monoclinic InO4V(010) surface (C2/m), outermost layer 2 O (out of 6 O), subsurface In, a half-occupied layer of V, 4 O (out of 6 O) and In2V2O4
functional: r2SCAN meta-GGA
surface energy γ: 0.65 J m-2

Er2Mg2Ru(101) surface (I4/mmm), outermost layer a half-occupied layer of Ru, subsurface Mg
functional: r2SCAN meta-GGA
surface energy γ: 1.32 J m-2

Ge3Li2Nd2(100) surface (Cmcm), outermost layer Ge3Li2Nd2, subsurface Ge3Li2Nd2
functional: r2SCAN meta-GGA
surface energy γ: 1.30 J m-2

L12 Al3Zr(110) surface, outermost layer a half-occupied layer of Al, subsurface ZrAl
functional: r2SCAN meta-GGA
surface energy γ: 1.53 J m-2

Co4GaMn2Si(11-20) surface (R-3m), outermost layer Co4GaMn2Si, subsurface Co4GaMn2Si
functional: r2SCAN meta-GGA
surface energy γ: 2.25 J m-2

Rb2CrO4 (Pnma), (100) surface, ending in Rb over 2 O, O, Cr and O
functional: r2SCAN meta-GGA
surface energy γ: 0.34 J m-2

BiO4Y(111) surface (P2/c), outermost layer a half-occupied layer of O, subsurface O, a half-occupied layer of O and O
functional: r2SCAN meta-GGA
surface energy γ: 1.02 J m-2

Co3Ga2Mn(110) surface (Cmmm), outermost layer a half-occupied layer of Mn, subsurface Co
functional: r2SCAN meta-GGA
surface energy γ: 2.20 J m-2

CdGa4P4S (R3m), (11-20) surface, ending in CdGa4P4S over CdGa4P4S
functional: r2SCAN meta-GGA
surface energy γ: 0.78 J m-2

Ru (P63/mmc), (10-11) surface, ending in half a plane of Ru over Ru and Ru
functional: r2SCAN meta-GGA
surface energy γ: 2.94 J m-2

Cr3NaO8(10-1) surface (C2/m), outermost layer 2 O, subsurface 2 O and Cr
functional: r2SCAN+U
surface energy γ: 0.46 J m-2

CdSe(311) surface (Fm-3m), outermost layer a half-occupied layer of Se, subsurface Cd
functional: r2SCAN meta-GGA
surface energy γ: 0.38 J m-2

anti-ReO3 Cu3N(100) surface, outermost layer a half-occupied layer of Cu, subsurface Cu2N
functional: r2SCAN meta-GGA
surface energy γ: 1.38 J m-2

InLaO3(10-10) surface (P63cm), outermost layer O, subsurface LaInO, O and InLaO3
functional: r2SCAN meta-GGA
surface energy γ: 0.95 J m-2

Pd3Sc4Zn(104) surface (P4/mmm), outermost layer Pd3Sc4Zn, subsurface Pd3Sc4Zn
functional: r2SCAN meta-GGA
surface energy γ: 1.32 J m-2

La6PtSn2(10-10) surface (P-62m), outermost layer a half-occupied layer of La2Pt, subsurface La
functional: r2SCAN meta-GGA
surface energy γ: 0.86 J m-2

PSSe3Y(001) surface (P-1), outermost layer Se, subsurface SeS
functional: r2SCAN+rVV10
surface energy γ: 0.13 J m-2

monoclinic Mo8O23(010) surface (P2/c), outermost layer a half-occupied layer of O, subsurface 4 Mo
functional: r2SCAN+U
surface energy γ: 0.23 J m-2

Gd2NCl3 (Pbcn), (110) surface, ending in half a plane of Cl over Cl, pattern: 1 of 2 that end so
functional: r2SCAN meta-GGA
surface energy γ: 0.34 J m-2

As2LaRu2(101) surface (I4/mmm), outermost layer As, subsurface Ru
functional: r2SCAN meta-GGA
surface energy γ: 1.37 J m-2

CaCo2Ga3(110) surface (Cmcm), outermost layer Ga, subsurface Ca
functional: r2SCAN meta-GGA
surface energy γ: 1.35 J m-2

MnO6V2(110) surface (C2/c), outermost layer O (out of VO), subsurface V (out of VO) and 2 O
functional: r2SCAN+U
surface energy γ: 0.38 J m-2

AuBaSb(10-10) surface (P63/mmc), outermost layer Au (out of AuSb), subsurface Sb (out of AuSb) and 2 Ba
functional: r2SCAN+rVV10
surface energy γ: 0.83 J m-2

CRh3Y(111) surface (Pm-3m), outermost layer a half-occupied layer of C, subsurface YRh3
functional: r2SCAN meta-GGA
surface energy γ: 1.86 J m-2

Ge2LaNi2(101) surface (I4/mmm), outermost layer a half-occupied layer of La, subsurface Ni
functional: r2SCAN meta-GGA
surface energy γ: 1.38 J m-2

Ca3In4Ni4(110) surface (I-43m), outermost layer a half-occupied layer of Ca, subsurface In
functional: r2SCAN meta-GGA
surface energy γ: 1.03 J m-2

stannite CuZn2InS4 (I-42m), (001) surface, ending in half a plane of Zn over 2 S
functional: r2SCAN meta-GGA
surface energy γ: 0.74 J m-2

AuP3Pr2(001) surface (Pnma), outermost layer Pr, subsurface 2 P
functional: r2SCAN meta-GGA
surface energy γ: 1.07 J m-2

GeNi3(112) surface (I4/mmm), outermost layer GeNi3, subsurface GeNi3
functional: r2SCAN meta-GGA
surface energy γ: 1.67 J m-2

B2Ba3O6(0001) surface (R-3c), outermost layer BO3, subsurface 3 Ba
functional: r2SCAN meta-GGA
surface energy γ: 0.45 J m-2

C13H14Cl2N2Pb(001) surface (P21/m), outermost layer 2 H, subsurface 2 H and Cl
functional: r2SCAN+rVV10
surface energy γ: 0.14 J m-2

NiAs-type CuSn(10-10) surface (P63/mmc), outermost layer Sn, subsurface 2 Cu
functional: r2SCAN meta-GGA
surface energy γ: 0.88 J m-2